Computed values

Formula & System & Method & Remark & Base-10 logarithm of the high-pressure-limit probability of reaction per collision at 100 °C & Base-10 logarithm of the high-pressure-limit probability of reaction per collision at 200 °C & Base-10 logarithm of the high-pressure-limit probability of reaction per collision at 300 °C & Base-10 logarithm of the high-pressure-limit probability of reaction per collision at 400 °C \\
\hline
gas-phase protonolysis Ir(Me-amd)(CO)$_2$ + HCOOH → Ir(HCOO)(CO)$_2$ + HMe-amd & HMe-amd: N,N'-dimethylacetamidine, Me-amd: N,N'-dimethylacetamidinate & transition-state theory with Eckart tunneling on ωB97M-V//ωB97X-D3(BJ) & this method missed its lab check on rates & -9.4 & -8.7 & -8.3 & -8.0 \\